With r2SCAN+rVV10, we obtain for monolayer Cl-terminated Ge(111) (one Cl per top Ge atom) after uptake of a further 9.6 Cl atoms per nm² (1.25 nm² cell) (remark: a rebuilt layer, which a real surface needn't reach; from a provisional projection) a mean Cl-Ge ICOHP (added Cl bonded to 1 Ge) of -6.35 eV and a mean Cl-Ge bond order ICOBI (added Cl bonded to 1 Ge) of 0.89.
Calculations on an ordered monolayer of the alcohol C18H38O (R-OH → RO* + H*, R = octadecyl, H* on a surface anion) on pristine (110) surface of rutile SnO2 (4.66 molecules per nm², 2 per cell) with BEEF-vdW on rev-vdW-DF2 geometries (remark: not checked against measurements; sensitive to the slab's thickness; protons moved, so the layer isn't quite the equation's product) yield a reaction energy per molecule (from the uncoated surface and the gas, negative if favourable) of -2.09 eV.
With rev-vdW-DF2//r2SCAN+rVV10, we obtain for the reaction H* + H* → H2(g) (recombinative desorption) at two top atoms that face each other across a trough (Ga-H and P-H) on otherwise clean GaP(110) surface (1.25 nm² cell) (remark: r2SCAN+rVV10 missed its lab check on barriers; a state may be no true minimum) a reverse barrier (from the adsorbed products) of 0.72 eV.
Calculations on 2D PbGeS2 (SnS prototype), top Ge+S, bottom Pb+S (in a form with the polar displacement turned along the zigzag axis, on the polar form's lattice) with DFT-LDA (remark: not checked against measurements) yield an energy relative to the polar form of 69.78 meV per 4-atom cell.
Calculations on a Cl atom (bonded to Zr, and to Ti of the surface; one of 3 alike) of intact adsorbed ZrCl4 on hydroxylated anatase TiO2(001) at a terminal OH coverage of 4.7 nm⁻² (coverage 0.78 per nm²) with PBEsol ΔSCF on r2SCAN+rVV10 geometries (remark: its lab check passed, but had no case like this; the real surface's full reconstruction is left out) yield a core-level Cl 2p3/2 binding energy (from the vacuum level of the adsorbate-free surface, calibrated to one measured line) of 204.03 eV.
Calculations on a C atom (in C4H10AlO; bonded to 2 H, C and Al) of the adsorbed product of the step O-AlEt2* + H2O2 → O-AlEt(OEt)* + H2O (earlier: AlEt3 monomer binds at O-H and loses Et as C2H6) on hydroxylated α-Al2O3(0001) (15.3 bridging OH/nm²) (coverage 0.73 per nm²) with r2SCAN ΔSCF on r2SCAN+rVV10 geometries (remark: not checked against measurements; the product may have lower forms) yield a core-level C 1s binding-energy shift (relative to C bonded to 2 H, C and Al in gaseous AlEt3) of -1.66 eV, an initial-state part of the C 1s shift (relative to C bonded to 2 H, C and Al in gaseous AlEt3) of -0.93 eV and a final-state (screening) part of the C 1s shift (relative to C bonded to 2 H, C and Al in gaseous AlEt3) of -0.73 eV.
With r2SCAN meta-GGA, we obtain for a Ga atom (bonded to 4 O at 1.84 to 1.91 Å) in amorphous In-Ga-Zn-O (In:Ga:Zn = 1:3:2) (defect-free, quenched sample 8) (remark: such values missed their lab check; a learned potential made the glass) a quadrupole coupling C_Q of ⁷¹Ga of 18.3 MHz and a field-gradient asymmetry η of 0.28.
Calculations on the surface reaction Rh(acac)3(ads) → Rh(acac)2(ads) + acac(ads) on Rh(211) at an initial B coverage of 11.2 nm⁻² (1.78 nm² cell, acac: acetylacetonate) with harmonic transition-state theory on r2SCAN+rVV10//rev-vdW-DF2 (remark: the same calculation in rev-vdW-DF2 missed its lab check on clean surfaces' barriers; the surface itself rearranges; the energy of spin polarization is rev-vdW-DF2's; DFT didn't follow the whole path; the slab's lower magnetic state isn't used; may be too fast, as any rise to the separated fragments isn't counted) yield a log10 of the forward rate constant in s⁻¹ (200 °C) of 0.3, a log10 of the forward rate constant in s⁻¹ (300 °C) of 2.6 and a log10 of the forward rate constant in s⁻¹ (400 °C) of 4.2.
With LAK on r2SCAN geometries, we obtain for heavily doped AlAs (F-43m) with 1.56% substitution of Al by Zn ([Zn] = 3.4×10²⁰ cm⁻³) (periodic array of neutral dopants, at the undoped r2SCAN lattice, no spin-orbit coupling) (remark: the same calculation in HSE06 missed its lab check) a computed change in the band gap (undoped host with as many holes in jellium) of 0.011 eV, an optical effective mass (undoped host with as many holes in jellium) of 0.554 m_e and a unscreened plasma energy (undoped host with as many holes in jellium) of 0.922 eV.
Calculations on Ga_Si at the vacancy-type Frank partial in Si in Fd-3m, cubic (Burgers vector 1/3⟨111⟩, line along ⟨110⟩, fault plane (111), core structure: 5/7 ring, with every atom fourfold, one defect per 15.4 Å of line) with HSE06 on r2SCAN geometries (remark: the same calculation in r2SCAN missed its lab check) yield a binding energy to the dislocation (positive if they attract, charge -1) of 0.53 eV.
With transition-state theory on r2SCAN+rVV10, we obtain for the reaction As-As + HCl → As-Cl + H-As of one molecule with one As-As bond in a-As2Se3 (at one 2.48 Å bond picked as typical, with the attacked As bonded to 2 Se and 1 As, and the leaving As to 2 Se and 1 As at angles of 97° and 102° to the bond) (remark: not checked against measurements; a learned potential made the glass; the attacked bond doesn't fully break; no tunnelling or back reaction) a log10 of the prefactor in s⁻¹ (including the zero-point term, 900 °C) of 13.6.
Calculations on the etch step H2O2(g) → H2O (near the surface, with no covalent bond to it) + O (on a further Si and a further Si), with the surface's Si-Si parted (the first reaction of H2O2 near the Si-Ge back bond of (*Ge)2(*GeH)SiH) on H-terminated Si0.5Ge0.5(100)-(2×1) with one H per dimer atom (near the site: one Ge that starts bonded to Si at 2.39, Si at 2.40, Si at 2.44 and Ge at 2.45 Å, 1.22 nm² cell) with HSE06-D3(BJ)//r2SCAN+rVV10 (remark: r2SCAN+rVV10 missed its lab check on barriers; another bond may react more easily; one random arrangement of the alloy) yield an activation barrier (from the adsorbed state) of 1.13 eV, a transition-state energy (relative to the separated reactants) of 0.85 eV, a reverse barrier of 5.69 eV and an overall barrier (largest rise from any state to a later one) of 1.13 eV.
Calculations on the recoil ejection of Si(OH)2 from the surface of reconstructed amorphous SiO2 with OH, plus 0.7 HF per nm² (kick along the outward normal to the group Si(OH)2 as a whole, which has 2 Si-O bonds to the surface and whose Si lies 2.52 Å below the highest atom, 1.45 nm² cell at 0 K, one trajectory after a recoil of 16.64 eV, the departing fragment being the kicked atoms with any ligands that hung on them, less any that have broken away) with r2SCAN molecular dynamics (remark: a learned potential made the glass) yield a rise of the departing fragment (at 82.78 fs) of 3.51 Å, a rise of the departing fragment (at 103.35 fs) of 4.00 Å, a rise of the departing fragment (at 130.93 fs) of 4.53 Å and a rise of the departing fragment (at 162.43 fs) of 5.02 Å.
Calculations on a surface O atom (bonded to H and 2 La; donating an H bond to O; 0.1 Å above the adsorbate-free surface's top heavy atom) beside the adsorbed product of the step O-Zr(NEtMe)3* + H2O → O-Zr(NEtMe)2(OH)* + HNEtMe (earlier: Zr(NEtMe)4 binds at O-H and loses NEtMe as HNEtMe) on hydroxylated hexagonal La2O3(0001) surface at a coverage of 10.0 OH nm⁻² (coverage 0.83 per nm²) with HSE06 ΔSCF on r2SCAN+rVV10 geometries (remark: its lab check passed, but had no case like this; one of several forms of this termination; the surface is metastable, as it has a lower form; the substrate's O line converged slowly; the product may have lower forms; a little less sure, as it converged slowly) yield a core-level O 1s binding-energy shift (relative to the substrate's own line) of 1.43 eV.
With DD-PBE0 on HSE06 geometries, we obtain for the F_{O}–Ti_{Zr} complex in monoclinic ZrO2 in P2_1/c, monoclinic (charge -1, spin 1, on the O site with 3 Zr at a mean 2.09 Å, about C1 symmetry) a net spin on all the F atoms of 0.02 electrons, a net spin on all the O atoms of 0.25 electrons, a net spin on all the Ti atoms of 1.57 electrons and a net spin on all the Zr atoms of 0.16 electrons.
With r2SCAN+rVV10, we obtain for one N2 molecule in a-La2Si2O7 (at one cell's lowest site, centred 2.37 Å from the nearest atom of the undisturbed glass, closest contact N to O 2.40 Å) (remark: not checked against measurements; a learned potential made the glass) a solution energy (from the free gas, negative if bound) of 0.50 eV and a zero-point correction to the solution energy of 0.07 eV.